Computed values

We ran hybrid DFT (HSE06) on Ca and Ta co-doped wurtzite GaN (25% and 12.5% of cation sites, respectively) (fully relaxed Ga₃₀Ca₁₂Ta₆N₄₈ supercell, one special quasi-random structure) (remark: the same calculation in r2SCAN+rVV10 missed its lab check) and found that its optical permittivity perpendicular to c is 5.39 and its optical permittivity along c is 5.35. When wurtzite AlN doped with Sc (50% of all cation sites), with the dopants restricted to alternating c-planes (fully relaxed Al₂₄Sc₂₄N₄₈ supercell) is calculated with DFT-PBEsol (remark: the same calculation in r2SCAN+rVV10 missed its lab check), the optical permittivity perpendicular to c is 5.95 and the optical permittivity along c is 5.95. We ran r2SCAN+rVV10 on wurtzite-structure AlN with 33.3% of its cation sites occupied by Ga (fully relaxed Al₃₂Ga₁₆N₄₈ supercell, one special quasi-random structure) (remark: this method missed its lab check) and found that its optical permittivity perpendicular to c is 4.55 and its optical permittivity along c is 4.72. We ran hybrid DFT (HSE06) on wurtzite Zn0.67Mg0.33O with Ca on 4.17% of the cation sites (stress-free, one quasi-random Zn30Mg16Ca2O48 cell) (remark: the same calculation in r2SCAN+rVV10 missed its lab check) and found that its optical permittivity perpendicular to c is 3.31 and its optical permittivity along c is 3.36. When wurtzite-structure GaN with 16.7% of its cation sites occupied by La ((0001) film, +1% biaxial strain, one Ga₄₀La₈N₄₈ SQS) is calculated with DFT-PBEsol (remark: the same calculation in r2SCAN+rVV10 missed its lab check), the optical permittivity perpendicular to c is 6.89 and the optical permittivity along c is 6.92. When wurtzite-structure Al₀.₈₃Sc₀.₁₇N with 2.08% of its cation sites occupied by Y (fully relaxed Al₃₉Sc₈YN₄₈ supercell, one special quasi-random structure) is calculated with hybrid DFT (HSE06) (remark: the same calculation in r2SCAN+rVV10 missed its lab check), the optical permittivity perpendicular to c is 4.51 and the optical permittivity along c is 4.68. We ran DFT (r2SCAN) on vacancy-compensated Zn-doped wurtzite Al₀.₇₅Sc₀.₂₅N (Zn on 18.8% of cation sites, vacancies on 6.25% of N sites) (fully relaxed Al₂₇Sc₁₂Zn₉N₄₅ supercell, one special quasi-random structure) (remark: the same calculation in r2SCAN+rVV10 missed its lab check) and found that its optical permittivity perpendicular to c is 5.04 and its optical permittivity along c is 5.37. We ran DFT-PBEsol on Zn and Zr co-doped wurtzite GaN (8.33% and 8.33% of cation sites, respectively) ((0001) film, 0% biaxial strain, one Ga₄₀Zn₄Zr₄N₄₈ SQS) (remark: the same calculation in r2SCAN+rVV10 missed its lab check) and found that its optical permittivity perpendicular to c is 6.28 and its optical permittivity along c is 6.55. When wurtzite-structure Al₀.₈₃Sc₀.₁₇N with 2.08% of its cation sites occupied by Lu (fully relaxed Al₃₉Sc₈LuN₄₈ supercell, one special quasi-random structure) is calculated with r2SCAN+rVV10 (remark: this method missed its lab check), the optical permittivity perpendicular to c is 4.66 and the optical permittivity along c is 4.85. We ran DFT (r2SCAN) on vacancy-compensated Mg-doped wurtzite GaN (Mg on 18.8% of cation sites, vacancies on 6.25% of N sites) (fully relaxed Ga₃₉Mg₉N₄₅ supercell, one special quasi-random structure) (remark: the same calculation in r2SCAN+rVV10 missed its lab check) and found that its optical permittivity perpendicular to c is 5.67 and its optical permittivity along c is 5.77. We ran DFT (r2SCAN) on wurtzite GaN with Sb on 8.33% of the cation sites (stress-free, one quasi-random Ga44Sb4N48 cell) (remark: the same calculation in r2SCAN+rVV10 missed its lab check) and found that its optical permittivity perpendicular to c is 6.10 and its optical permittivity along c is 6.39. When wurtzite-structure AlN with 33.3% of its cation sites occupied by La ((0001) film, +1% biaxial strain, one Al₃₂La₁₆N₄₈ SQS) is calculated with r2SCAN+rVV10 (remark: this method missed its lab check), the optical permittivity perpendicular to c is 6.02 and the optical permittivity along c is 5.97. When wurtzite-structure GaN with 8.33% of its cation sites occupied by Gd ((0001) film, 0% biaxial strain, one Ga₄₄Gd₄N₄₈ SQS) is calculated with DFT-PBEsol (remark: the same calculation in r2SCAN+rVV10 missed its lab check), the optical permittivity perpendicular to c is 6.15 and the optical permittivity along c is 6.32. We ran r2SCAN+rVV10 on wurtzite Zn₀.₆₇Mg₀.₃₃O doped with Al (8.33% of cation sites), charge-compensated by cation vacancies (4.17% of cation sites) (fully relaxed Zn₂₆Mg₁₆Al₄O₄₈ supercell, one special quasi-random structure) (remark: this method missed its lab check) and found that its optical permittivity perpendicular to c is 3.47 and its optical permittivity along c is 3.54. We ran DFT-PBEsol on Mg and Nb co-doped wurtzite GaN (4.17% and 2.08% of cation sites, respectively) (fully relaxed Ga₄₅Mg₂NbN₄₈ supercell, one special quasi-random structure) (remark: the same calculation in r2SCAN+rVV10 missed its lab check) and found that its optical permittivity perpendicular to c is 5.95 and its optical permittivity along c is 6.16. We ran r2SCAN+rVV10 on Zn and Zr co-doped wurtzite AlN (8.33% and 8.33% of cation sites, respectively) ((0001) film, -2% biaxial strain, one Al₄₀Zn₄Zr₄N₄₈ SQS) (remark: this method missed its lab check) and found that its optical permittivity perpendicular to c is 4.68 and its optical permittivity along c is 4.99.